Calculated properties

gaseous GeCpMe3 / PBE0-D3(BJ) / dipole moment: 1.36 D / E(HOMO): -6.15 eV / calculated HOMO/LUMO gap, ΔE<sub>H</sub>-L: 5.80 eV / zero-point energy (ZPE): 507.4 kJ mol⁻¹ / standard molar entropy at 298 K: 452 J/(mol K) / harmonic wavenumber of the strongest infrared band: 836 cm^-1
gaseous IrCl(CO)2 / PBE0-D3(BJ) / dipole moment: 0.87 D / E(HOMO): -7.91 eV / calculated HOMO/LUMO gap, ΔE<sub>H</sub>-L: 4.70 eV / zero-point energy (ZPE): 49.3 kJ mol⁻¹ / standard molar entropy at 298 K: 354 J/(mol K) / harmonic wavenumber of the strongest infrared band: 2108 cm^-1